Simulation summary

We ran r2SCAN ΔSCF on r2SCAN+rVV10 geometries on a surface Pd atom (bonded to 9 Pd, and to O of the adsorbate; level with the adsorbate-free surface's top heavy atom) beside intact adsorbed Mo(CO)6 on bare Pd(111) (coverage 0.95 per nm²) (remark: its lab check passed, but had no case like this; at best metastable, as a reacted form is lower) and found that its binding energy of the Pd 3d5/2 photoemission line (zero at the Fermi level, calibrated using one measured line) is 334.94 eV, its Pd 3d5/2 core-level shift with respect to the substrate line is -0.14 eV, its initial-state contribution to the Pd 3d5/2 core-level shift relative to the substrate peak is -0.23 eV and its final-state term of ΔEB(Pd 3d5/2) relative to the substrate peak is 0.09 eV.